First-principles data

AlScGaInO<sub>6</sub> [Cm] by DFT (PBE) (remark: doubtful: the cell and its end members may not have kept one structure) => alloy formation enthalpy from the Cm parent compounds InGaAl<sub>2</sub>O<sub>6</sub> and InGaSc<sub>2</sub>O<sub>6</sub> 63.59 meV per atom